[HSE06 ΔSCF on r2SCAN+rVV10 geometries] amorphous HfO2 with 6.7 OH groups/nm², surface Hf atom (bonded to 5 O, and to F of the adsorbate; 1.3 Å below the adsorbate-free surface's top heavy atom) beside reacted F2 (split into 2 × F (on Hf)), at a coverage of 0.84/nm² (remark: its lab check passed, but had no case like this; one small patch, and a learned potential made the glass; its calibration, in a metal, may not carry over; other products may be lower; less sure for a transition metal in a compound): Hf 4f7/2 binding energy (referenced to the vacuum level of the adsorbate-free surface, calibrated to one measured line) = 21.41 eV
[scalar-relativistic r2SCAN] an isolated pair of neutral B and Cd atoms, lowest electronic state found, positive if the Cd end is positive: dipole moment at a separation of 1.5 Å = 1.89 D, dipole moment at a separation of 1.6 Å = 2.14 D, dipole moment at a separation of 1.8 Å = 1.52 D, dipole moment at a separation of 2 Å = 1.62 D, dipole moment at a separation of 2.2 Å = 1.72 D